Simulation summary

At the r2SCAN meta-GGA level, Zn2GeSiP4 in I-4 shows an elastic constant (C11) of 142 GPa, an elastic constant (C12) of 59.9 GPa, an elastic constant (C13) of 63.9 GPa, an elastic constant (C33) of 141 GPa, an elastic constant (C44) of 74.0 GPa and an elastic constant (C66) of 72.3 GPa.

At the r2SCAN meta-GGA level, VCu3SeS3 in R3m (remark: signs depend on the cell's orientation) shows an ions' part of the Pockels coefficient (r13) of -0.02 pm/V, an ions' part of the Pockels coefficient (r51) of -0.18 pm/V, an ions' part of the Pockels coefficient (r33) of 0.22 pm/V and an ions' part of the Pockels coefficient (r22) of -0.13 pm/V.

According to r2SCAN meta-GGA, rhombohedral perovskite AlLaO3 has a mean longitudinal polar phonon of 70 meV.

At the HSE06 + SOC level, holes in CdC10N2H8I2 in Cmmm shows a Seebeck coefficient at 300 K (doping 1e+18 per cm³) of 604 μV/K, a Seebeck coefficient at 300 K (doping 1e+19 per cm³) of 406 μV/K, a Seebeck coefficient at 300 K (doping 1e+20 per cm³) of 210 μV/K and a Seebeck coefficient at 300 K (doping 1e+21 per cm³) of 15 μV/K.